Cr3Cu–Al2O3 interface
functional: r²SCAN
remark: a learned potential made the glass
Φm,vac (separated metal slab): 4.111 eV
work of separation W_sep without relaxation: 1.748 J/m^2

largely disordered Zn3La–ZrO2 interface
functional: r²SCAN
remark: a learned potential made the glass
Φm,vac (separated metal slab): 2.628 eV
work of separation W_sep without relaxation: 2.892 J/m^2

crystalline Hf3AlN4–ZrO2 interface, with 7 interfacial O atoms per nm²
functional: r²SCAN
remark: a learned potential made the glass
Φm,vac (separated metal slab): 5.544 eV

largely disordered Pb–Al2O3 interface, with 4.5 interfacial O atoms per nm²
functional: r²SCAN
remark: a learned potential made the glass
Φm,vac (separated metal slab): 4.703 eV